{"compound": "Cu2Sn3", "space_group": "R-3c, rhombohedral", "method": "r2SCAN meta-GGA", "average volume per atom [A^3/atom]": 21.0}
{"compound": "Pd6ZnSi", "space_group": "I4/mmm", "method": "r2SCAN meta-GGA", "average volume per atom [A^3/atom]": 14.2}
{"compound": "Mn3Cr3Sn2O16", "space_group": "Cm", "method": "r2SCAN+U", "average volume per atom [A^3/atom]": 11.1}
{"compound": "Na2CaNpCl8", "space_group": "P2/m, monoclinic", "method": "r2SCAN+rVV10", "average volume per atom [A^3/atom]": 27.3}
{"compound": "SrAu4Al8Si", "space_group": "P4mm, tetragonal", "method": "r2SCAN meta-GGA", "average volume per atom [A^3/atom]": 18.9}
{"compound": "Y2Sc2Sn2O", "space_group": "I4/mmm", "method": "r2SCAN meta-GGA", "average volume per atom [A^3/atom]": 22.1}
{"compound": "C7H6N2S3", "space_group": "P21/c, monoclinic", "method": "r2SCAN+rVV10", "average volume per atom [A^3/atom]": 11.6}
{"compound": "BaAuSi", "space_group": "P213", "method": "r2SCAN meta-GGA", "average volume per atom [A^3/atom]": 26.5}